{"formula": "Mg2FeCu7In2", "sg": "Cmm2", "case": "close pair", "xc": "DFT-HSE06", "remark": "doubtful: it includes the strain energy of another functional's geometry", "interaction energy of the pair (negative for attraction) [eV]": -0.063}
{"formula": "YSb7", "sg": "Cm", "case": "middle pair", "xc": "r²SCAN+D3(BJ)-ATM+SOC", "remark": "doubtful: it includes the strain energy of another functional's geometry", "interaction energy of the pair (negative for attraction) [eV]": -0.463}